* Na3Al(PO4)2 [C2/c, #15]: r2SCAN, of the electrons alone, at long wavelengths refractive index n 1.583, birefringence δ 0.018
* zinc tetracyanonickelate [Cccm, #66]: r2SCAN, of the electrons alone, at long wavelengths refractive index n 1.677, birefringence δ 0.295